Simulation summary

crystal & symmetry & system & theory & remark & result \\
\hline
Cd$_4$HgSeTe$_4$ & Imm2, No. 44 & (100)-oriented surface, 6.8 Å film & PET-MAD-S 1.6 (machine-learned potential) & - & surface energy 0.29 J/m² \\
InGa$_3$PSb$_3$ & P1, No. 1 & - & PET-OMAD-S (machine-learned potential) & without LO-TO splitting & highest zone-center phonon 304 cm⁻¹ \\
GaAl$_5$As$_5$Sb & Pm, No. 6 & V$_{Al}^{0}$ (site 5 of 5), 48-atom cell, from the pure elements & LAK & doubtful: it includes the strain energy of another functional's geometry & formation energy 3.76 eV \\
ZrCoBC & P4/nmm, No. 129 & (100)-oriented surface, 10.1 Å film & r2SCAN meta-GGA & - & work function 4.37 eV \\
Sr3CaO4 & Pm-3m & S substituting for O (next to 6 Sr), 1 in 16 & DFT-LDA & - & computed widest gap near the Fermi level 2.957 eV; computed gap between filled and empty levels 2.957 eV \\
Ta$_4$SiSe$_8$ & F$\bar{4}$3m, No. 216 & (001)-oriented surface, 15.5 Å film & DFT (PBEsol) & - & surface energy 0.38 J/m² \\
MnFe$_4$Ge$_3$ & Im$\bar{3}$m, No. 229 & - & DFT (PBEsol) & - & density of states within about 0.4 eV of the Fermi level 0.605 states/eV per atom; spin polarisation near the Fermi level 48.07 %; largest spin moment on one atom 2.659 μB; magnetocrystalline anisotropy (positive for an easy axis) 0.000 meV/atom; magnetocrystalline anisotropy per volume (positive for an easy axis) 0.000 MJ/m³; orbital moment of the most magnetic element 0.017 μB \\
FeCo$_2$Pt & P4mm, No. 99 & (110)-oriented surface, 7.4 Å film & HSE06 hybrid DFT & - & computed band gap 0.00 eV \\
Sr$_2$Zn$_3$InAl$_4$ & C222, No. 21 & Li$_{Zn}$ (4-fold site), 1 in 9 & r2SCAN meta-GGA & - & density of states within about 0.4 eV of the Fermi level 0.304 states/eV per atom \\
HgGaSbTe & R3m, No. 160 & (11$\bar{2}$0)-oriented surface, 6.6 Å film & DFT (PBEsol) & - & ionization energy 4.84 eV \\
WAlO$_4$ & Cmmm, No. 65 & Lu$_{W}$, 1 in 4 & HSE06 hybrid DFT & doubtful: the average over energy may be far from the value at the Fermi level itself, and can even change the other way & density of states within about 0.4 eV of the Fermi level 0.114 states/eV per atom \\
Ag$_6$Cu & I4/mmm, No. 139 & V$_{Cu}^{0}$, 35-atom cell & DFT (PBEsol) & - & density of states within about 0.4 eV of the Fermi level 0.273 states/eV per atom \\
Ag$_3$PSe$_4$ & I$\bar{4}$2m, No. 121 & Zn$_{Ag}$ (site 1 of 2), 1 in 12 & HSE06 hybrid DFT & doubtful: it includes the strain energy of another functional's geometry & substitution energy 0.29 eV \\
Au2CuSn3 & Cmcm & - & PET-OMAD-S (machine-learned potential) & - & formation energy -0.14 eV per atom \\
HfZrBi & I4mm, No. 107 & - & DFT (PBEsol) & - & volume 22.5 Å³ per atom \\
In$_2$Al$_2$BAs$_2$P$_3$ & Cm, No. 8 & - & r2SCAN meta-GGA & - & energy of mixing from In2Al2BP5 and In2Al2BAs5 in the Cm structure -13.18 meV/atom \\
Si3CSn2 & Cm & (010) surface, 5.8 Å film & HSE06 hybrid DFT & - & computed band gap 0.00 eV \\
Pt$_2$In$_3$ & P$\bar{3}$m1, No. 164 & - & AM05 & - & density of states within about 0.4 eV of the Fermi level 0.235 states/eV per atom \\
Pt$_2$AgSe$_4$ & I4$_1$/amd, No. 141 & - & r2SCAN meta-GGA & - & lattice constant a 7.619 Å; lattice constant c 10.76 Å \\
Tl2CO3 & C2/m & - & r2SCAN meta-GGA & - & shortest distance between two atoms 1.280 Å \\
Sc$_2$Ti$_2$Ge$_2$N & I4/mmm, No. 139 & - & DFT-LDA & - & density of states within about 0.2 eV of the Fermi level 0.784 states/eV per atom \\
ScPtSn & P6$_3$mc, No. 186 & (10$\bar{1}$0)-oriented surface, 7.8 Å film & HSE06 hybrid DFT & - & computed band gap 0.00 eV \\
ordered Sc$_{0.875}$Al$_{0.125}$N & P2/m, No. 10 & V$_{N}^{0}$ (site 1 of 4), 32-atom cell, from the pure elements & r2SCAN meta-GGA & - & formation energy 4.25 eV \\
CdIn2SnAs2P2 & Fmm2 & - & HSE06 hybrid DFT & doubtful: it includes the strain energy of another functional's geometry & energy of mixing from CdIn2SnAs4 and CdIn2SnP4 in the I-42m structure 5.334 meV/atom \\
weberite-type Ca$_2$Sb$_2$O$_7$ & - & P$_{O}$ (2-fold site), 1 in 28 & DFT-LDA & - & net spin moment of the cell 1 μB; largest spin moment on one atom 0.767 μB \\
Gd3AlO & C222 & Co substituting for Al, 1 in 6 & HSE06 hybrid DFT & - & net spin moment of the cell 1.754 μB; largest spin moment on one atom 7.096 μB \\
Hf$_4$Ru$_5$Sn & P4/mmm, No. 123 & (110)-oriented surface, 9.1 Å film & HSE06 hybrid DFT & doubtful & density of states within about 0.2 eV of the Fermi level 0.388 states/eV per atom \\
YNi$_2$Al$_3$ & P6/mmm, No. 191 & Si$_{Al}$ (site 1 of 2), 1 in 18 & HSE06 hybrid DFT & - & density of states within about 0.4 eV of the Fermi level 0.357 states/eV per atom \\
Gd$_2$Ge$_2$O$_7$ & C2/m, No. 12 & (110)-oriented surface, 5.5 Å film & HSE06 hybrid DFT & - & magnetic moment 1.27 μB per atom \\
WMoSi$_4$C$_6$ & P3m1, No. 156 & Bi$_{Si}$ (site 1 of 4), 1 in 16 & HSE06 hybrid DFT & doubtful: it includes the strain energy of another functional's geometry & substitution energy 4.95 eV \\
Sn4BiTe5 & I4/m & (110) surface, 14.1 Å film & HSE06 hybrid DFT & - & work function 3.73 eV \\
CaSe$_2$O$_5$ & C2/c, No. 15 & (001)-oriented surface, 8.0 Å film & HSE06 hybrid DFT & - & surface energy 0.20 J/m² \\